Calculated properties

RPBE on r2SCAN+rVV10 geometries gives one Mn atom on free-standing monolayer 1T-TiS2 with one S vacancy in the upper face (remark: the same calculation in r2SCAN+rVV10 missed its lab check; a site away from the opening is lower) a −ΔE_ads at the most stable site, relative to the free atom of 2.85 eV and a ΔE at the most stable site, relative to an adatom on the defect-free sheet of 0.17 eV. r2SCAN+rVV10 on rev-vdW-DF2 geometries predicts that Al/1H-TaS2 free-standing monolayer with one S2 double vacancy, both S atoms of a column removed (one Al atom) (remark: this method missed its lab check; noisy, as this method makes the sheet falsely magnetic) has a −ΔE_ads at the most stable site, relative to the free atom of 3.93 eV, an energy at the penetration transition state, referenced to the free atom of -1.78 eV, a ΔE at the most stable site, relative to an adatom on the defect-free sheet of -0.53 eV and an ETS for penetration vs. adatom on the pristine sheet of 1.61 eV.